Task: estimate the r²SCAN+rVV10 result for K₄CdSb₂ (R-3m).
Answer: low-frequency dielectric constant 8

Q: What does r²SCAN give for HfTi₂S₆ (R-3)?
A: The low-frequency dielectric constant is 70.

Q: What does r²SCAN+rVV10 give for K₂CuP (Cmcm)?
A: The low-frequency dielectric constant is 10.

Q: What does r²SCAN+D4 give for SO3 (P21/c)?
A: The low-frequency dielectric constant is 5.
In the lab, SO3 (phase not stated) shows a static permittivity of 3.64 (292 K, at 357 MHz).

Task: estimate the r²SCAN+rVV10 result for Tl3In3TeS2 (P31m).
Answer: low-frequency dielectric constant 45

Task: estimate the r²SCAN result for Nd₂TiO₂Se₃ (C222₁).
Answer: low-frequency dielectric constant 24

Task: estimate the r²SCAN result for Sr₃Ga₂N₄ (C2/c).
Answer: low-frequency dielectric constant 18

Task: estimate the r²SCAN+rVV10 result for CsSbF₆ (R-3).
Answer: low-frequency dielectric constant 4